{"compound": "GaSb (F-43m) with C on 6.25% of the Sb sites (1.1×10²¹ cm⁻³)", "system": "periodic array of neutral dopants, at the undoped r2SCAN+rVV10 lattice, no spin-orbit coupling", "method": "TASK on r²SCAN geometries", "remark": "not checked against measurements", "E_V − E_F [eV]": 0.350, "distance of the Fermi level below the bottom of the conduction band [eV]": 0.746}
{"compound": "2H-MoS2 (P63/mmc) with a substitutional N_S density of 7.7×10²⁰ cm⁻³ (2.08% of the S sublattice)", "system": "periodically doped bulk layered solid, neutral dopants, cell held at the pristine r2SCAN+rVV10 size and shape, no spin-orbit interaction", "method": "r²SCAN on r²SCAN+rVV10 geometries", "remark": "not checked against measurements", "E_V − E_F [eV]": 0.307, "distance of the Fermi level below the bottom of the conduction band [eV]": 1.234}